Computed values

r2SCAN gives Co₇Ir intermetallic (Fm-3m, cubic) (remark: without LO-TO splitting) a highest-frequency Γ mode without LO–TO splitting of 277 cm^-1.